At the r2SCAN level, MgCu2GeTe3Se [Cm, #8] shows a volume of 26.9 Å3/atom.

According to HSEsol, ordered Si0.5Sn0.25Ge0.25 [Cc, #9] has a calculated lowest direct bandgap of 0.981 eV.